When AgInSTe in R3m, No. 160 is calculated with DFT (r2SCAN), the elastic constant C33 is 71.14 GPa, the elastic constant C44 is 9.79 GPa, the Poisson's ratio (Hill average) is 0.416, the longitudinal speed of sound in a polycrystal is 3.338 km/s, the transverse speed of sound in a polycrystal is 1.267 km/s and the elastic Debye temperature is 138.6 K.
We ran DFT (r2SCAN) on Ba5AuZn4 in P4/mmm, No. 123 and found that its elastic constant C33 is 39.19 GPa, its elastic constant C44 is 15.96 GPa, its Poisson's ratio (Hill average) is 0.267, its longitudinal speed of sound in a polycrystal is 2.763 km/s, its transverse speed of sound in a polycrystal is 1.557 km/s and its elastic Debye temperature is 160.1 K.
When Ba2BiBr in R-3m, No. 166 is calculated with hybrid DFT (HSE06), the elastic constant C33 is 23.46 GPa, the elastic constant C44 is 12.35 GPa, the Poisson's ratio (Hill average) is 0.260, the longitudinal speed of sound in a polycrystal is 2.565 km/s, the transverse speed of sound in a polycrystal is 1.461 km/s and the elastic Debye temperature is 137.1 K.
When Ag4Cu3Al in I4/mmm, No. 139 (on the lattice of Pt4Cu3Al) is calculated with DFT (PBEsol), the elastic constant C33 is 191.4 GPa, the elastic constant C44 is 101.5 GPa, the Poisson's ratio (Hill average) is 0.402, the longitudinal speed of sound in a polycrystal is 4.917 km/s, the transverse speed of sound in a polycrystal is 1.993 km/s and the elastic Debye temperature is 282.7 K.
We ran BEEF-vdW on ordered LaCd0.5Zn0.5AsO in P-4m2, No. 115 and found that its elastic constant C33 is 82.44 GPa, its elastic constant C44 is 21.71 GPa, its Poisson's ratio (Hill average) is 0.285, its longitudinal speed of sound in a polycrystal is 4.045 km/s, its transverse speed of sound in a polycrystal is 2.219 km/s and its elastic Debye temperature is 268.8 K.
We ran DFT (PBEsol) on CsKPdSi2 in P3m1, No. 156 (on the lattice of CsRbPdSi2) and found that its elastic constant C33 is 159.9 GPa, its elastic constant C44 is 1.28 GPa and its Poisson's ratio (Hill average) is 0.303.
When CaFeCoC2 in I-4m2, No. 119 is calculated with hybrid DFT (HSE06), the elastic constant C33 is 200.2 GPa, the elastic constant C44 is 33.52 GPa, the Poisson's ratio (Hill average) is 0.252, the longitudinal speed of sound in a polycrystal is 7.104 km/s, the transverse speed of sound in a polycrystal is 4.091 km/s and the elastic Debye temperature is 600.7 K.
We ran PBEsol+D3 on TePCl in P3m1, No. 156 and found that its elastic constant C33 is 50.45 GPa, its elastic constant C44 is 22.24 GPa and its Poisson's ratio (Hill average) is 0.249.
We ran DFT (r2SCAN) on Nb7Ti in I4/mmm, No. 139 and found that its elastic constant C33 is 225.0 GPa, its elastic constant C44 is 9.78 GPa, its Poisson's ratio (Hill average) is 0.438, its longitudinal speed of sound in a polycrystal is 4.883 km/s, its transverse speed of sound in a polycrystal is 1.623 km/s and its elastic Debye temperature is 210.1 K.
We ran DFT (r2SCAN) on KYO2 in P63/mmc, No. 194 (at 10 GPa) and found that its elastic constant C33 is 203.0 GPa, its elastic constant C44 is 53.10 GPa, its Poisson's ratio (Hill average) is 0.284, its longitudinal speed of sound in a polycrystal is 6.972 km/s, its transverse speed of sound in a polycrystal is 3.832 km/s and its elastic Debye temperature is 520.1 K.
We ran DFT (PBEsol) on NbNO5 in P4/nmm, No. 129 (remark: doubtful: two programs disagree under PBEsol) and found that its elastic constant C33 is 185.1 GPa.
We ran r²SCAN+rVV10 on Cr2Ga2Se5 in P-3m1 and found that its elastic constant C33 is 58.77 GPa, its elastic constant C44 is 13.90 GPa, its largest spin moment on one atom is 3.704 μB, its orbital moment of the most magnetic element is -0.002 μB and its Poisson's ratio (Hill average) is 0.292.
We ran DFT (PBEsol) on Co2In2SnSb in R3m, No. 160 and found that its elastic constant C33 is 152.4 GPa, its elastic constant C44 is 47.34 GPa, its Poisson's ratio (Hill average) is 0.331, its longitudinal speed of sound in a polycrystal is 4.243 km/s, its transverse speed of sound in a polycrystal is 2.135 km/s and its elastic Debye temperature is 266.9 K.
We ran DFT (PBEsol) on CaCo2Sn2 in I4/mmm, No. 139 and found that its elastic constant C33 is 140.1 GPa, its elastic constant C44 is 33.96 GPa, its Poisson's ratio (Hill average) is 0.322, its longitudinal speed of sound in a polycrystal is 4.445 km/s, its transverse speed of sound in a polycrystal is 2.276 km/s and its elastic Debye temperature is 283.0 K.
When BaTa4O6 in P4/mmm is calculated with DFT (r2SCAN), the elastic constant C33 is 339.3 GPa, the elastic constant C44 is 113.3 GPa, the Poisson's ratio (Hill average) is 0.245, the longitudinal speed of sound in a polycrystal is 6.016 km/s, the transverse speed of sound in a polycrystal is 3.498 km/s and the elastic Debye temperature is 490.6 K.
When As2SeTe2 in R-3m, No. 166 is calculated with optB88-vdW, the elastic constant C33 is 35.48 GPa, the elastic constant C44 is 16.39 GPa and the Poisson's ratio (Hill average) is 0.244.